r²SCAN+rVV10 run on single Cu adatom on Al(111) with 0.25 ML Bi substituted into the top layer (remark: this method missed its lab check on metal adatoms; the added element's arrangement is assumed; one such structure, met by chance) finished: adsorption energy from the isolated gas-phase atom, surface-incorporated or rearranged configuration = -4.609 eV
HSE06 on r²SCAN geometries run on a-InGaZnO (In:Ga:Zn = 1:1:2), O atom (bonded to 1 Ga and 2 Zn; 2.88 Å from the defect) at an O vacancy holding two H (charge +2; as one H on metal and a hydroxyl; the missing O was bonded to 2 In and 2 Zn; nearest metals Zn at 1.9 Å, In at 2.2 Å, In at 2.5 Å, Zn at 2.6 Å and Ga at 3.3 Å) (remark: such values missed their lab check; a learned potential made the glass) finished: nuclear quadrupole coupling constant C_Q of ¹⁷O = 4.53 MHz